When cubic Co₂₁Ga₂B₆ (space group Fm3̄m, #225) (300 K) is calculated with r2SCAN, the ω at 50% κ_ph accumulation is 71 cm⁻¹ and the ω at 90% κ_ph accumulation is 198 cm⁻¹.

When HfZrO4 (space group P21) (at 600 K) is calculated with r2SCAN, the ω at 50% κ_ph accumulation is 73 cm⁻¹ and the ω at 90% κ_ph accumulation is 359 cm⁻¹.

We ran r2SCAN on antifluorite Li₂Se (300 K) and found that its ω at 50% κ_ph accumulation is 72 cm⁻¹ and its ω at 90% κ_ph accumulation is 271 cm⁻¹.

When Al8SbAs7 (space group F-43m) (at 600 K) is calculated with r2SCAN, the ω at 50% κ_ph accumulation is 60 cm⁻¹ and the ω at 90% κ_ph accumulation is 116 cm⁻¹.

When tetragonal ordered Mg₀.₇₅Cd₀.₂₅Te (space group P4̄m2, #115) (300 K) is calculated with r²SCAN+rVV10, the ω at 50% κ_ph accumulation is 26 cm⁻¹ and the ω at 90% κ_ph accumulation is 67 cm⁻¹.

When triclinic PtSi₃P₂ (space group P1, #1) (600 K) is calculated with r2SCAN, the ω at 50% κ_ph accumulation is 58 cm⁻¹ and the ω at 90% κ_ph accumulation is 104 cm⁻¹.

When CsYbS2 (space group P63/mmc) (at 300 K) is calculated with r²SCAN+rVV10, the ω at 50% κ_ph accumulation is 62 cm⁻¹ and the ω at 90% κ_ph accumulation is 100 cm⁻¹.

When orthorhombic CaMgGe (space group Pnma, #62) (300 K) is calculated with r2SCAN, the ω at 50% κ_ph accumulation is 72 cm⁻¹ and the ω at 90% κ_ph accumulation is 131 cm⁻¹.

When DyCoO3 (space group Pnma) (at 300 K) is calculated with r²SCAN+U, the ω at 50% κ_ph accumulation is 70 cm⁻¹ and the ω at 90% κ_ph accumulation is 248 cm⁻¹.

We ran r²SCAN+rVV10 on tetragonal MnRuSe₂ (space group P4̄m2, #115) (300 K) and found that its ω at 50% κ_ph accumulation is 44 cm⁻¹ and its ω at 90% κ_ph accumulation is 92 cm⁻¹.

We ran r²SCAN+U on monoclinic CrSn(PO₄)₂ (space group P2₁/m, #11) (600 K) and found that its ω at 50% κ_ph accumulation is 53 cm⁻¹ and its ω at 90% κ_ph accumulation is 165 cm⁻¹.

When orthorhombic RbEuSiS₄ (space group P2₁2₁2₁, #19) (300 K) is calculated with r²SCAN+rVV10, the ω at 50% κ_ph accumulation is 29 cm⁻¹ and the ω at 90% κ_ph accumulation is 61 cm⁻¹.